Calculated properties

[PBEsol] Cu4TeSeS6 (#1) (remark: doubtful: it relaxed to a cell whose proportions differ from the given one's by over 8%): ΔE_f = -0.10 eV per atom